{"formula": "L12 CoPt₃", "case": "-1.5% biaxial strain in the (001) plane", "xc": "MEAM (force field)", "softest optical mode frequency at q = 0 (negative if unstable) [cm-1]": 121.8}
{"formula": "SrAgLaIn", "sg": "P4mm", "xc": "HSE", "softest optical mode frequency at q = 0 (negative if unstable) [cm-1]": 72.58}
{"formula": "intermetallic Ti₂CuAl₃", "sg": "#166", "case": "+2.25% biaxial strain in the (11-20) plane", "xc": "EAM (force field)", "remark": "doubtful: it relaxed to a cell whose proportions differ from the given one's by over 8%", "softest optical mode frequency at q = 0 (negative if unstable) [cm-1]": -61.68}
{"formula": "vanadium cobalt silicide (V₂CoSi₂)", "sg": "#71", "xc": "GGA-PBEsol", "softest optical mode frequency at q = 0 (negative if unstable) [cm-1]": 102.1}